DFT results

KBa2O6I [#148]; DFT-HSE06 (remark: doubtful: the cell's symmetry or starting geometry may have kept it from a lower structure); shortest Ba–neighbor distance in the first coordination shell 2.700 Å; maximum distance from Ba to its first-shell neighbors 3.211 Å